| formula | method | remark | result |
|---|---|---|---|
| amorphous Ge33Se67 | r2SCAN+rVV10 | a learned potential made the glass | dens. 4.083 g/cm^3; tensile modulus 15.2 GPa; CN_avg 2.66; average bond length 2.381 Å; per-atom formation energy -0.191 eV/atom |
| a-La16.9Ta14.2Zr2.7O66.2 | r²SCAN | a learned potential made the glass | dielectric constant κ (static) 22.1 |
| a-La23Ta10.3Hf2.1O64.5 | r2SCAN with HSE06's shift | a learned potential made the glass | calculated Tauc optical gap 5.09 eV; n at 633 nm 2.066 |
| a-AgSbSe (atomic ratio Ag:Sb:Se = 15:35:50) | r²SCAN | a learned potential made the glass | dielectric constant κ (static) 28.4 |
| amorphous Sb20As7Se73 | r²SCAN | a learned potential made the glass | dielectric constant κ (static) 20.5 |
| amorphous Si80Mg20 oxynitride with 45% N | r²SCAN | a learned potential made the glass | dielectric constant κ (static) 7.93 |
| amorphous Si58Al30Zr12 oxide | r²SCAN | a learned potential made the glass | dielectric constant κ (static) 5.78 |
| a-GeSbSe (atomic ratio Ge:Sb:Se = 23:21:56) | r2SCAN+rVV10 | a learned potential made the glass | dens. 4.857 g/cm^3; tensile modulus 21.6 GPa; CN_avg 2.70; average bond length 2.527 Å; per-atom formation energy -0.158 eV/atom |
| amorphous Ge5Se48Te47 | r2SCAN with HSE06's shift | a learned potential made the glass | n at 1550 nm 4.054 |
| a-Si24.5B13.8O45.7N16 | r2SCAN with HSE06's shift | a learned potential made the glass | calculated Tauc optical gap 5.84 eV; n at 633 nm 1.574 |
| a-InGeSe (atomic ratio In:Ge:Se = 16:38:46) | r²SCAN | a learned potential made the glass | dielectric constant κ (static) 23.1 |
| a-In18Zn10.2Sn9W2O60.9 | r2SCAN with HSE06's shift | a learned potential made the glass | n at 633 nm 2.087 |